First-principles data

## adsorbate-free Si(100) with tilted dimers in a p(2×2) arrangement, band of the antisymmetric C-H stretch of CH3 bonded to Si (6 modes per cell) at the reacting site after the step SiMe3Cl → SiMe3* + Cl*, 1.2 nm² surface cell
r²SCAN+rVV10 results
remark: not checked against measurements; this method's intensities are noisy on Si and Ge, and weak ones by twofold or more; the product may have lower forms
surface-normal component of the infrared intensity per cell: 14 km/mol

## OH-terminated α-cristobalite SiO$_{2}$(101) with 4.9 single Si-OH groups per nm², band of the O-H stretch of OH bonded to Hf (the 3rd highest in wavenumber of 3 such; one mode per cell) at the reacting site before the step Hf-O-H* + ZrCl4 → Hf-O-ZrCl3* + HCl (earlier: HfCl4 binds at O-H and loses Cl as HCl, then H2O replaces the grafted group's Cl with OH, releasing HCl (three times)), 1.6 nm² surface cell
PBEsol results
remark: not checked against measurements
surface-normal component of the infrared intensity per cell: 23 km/mol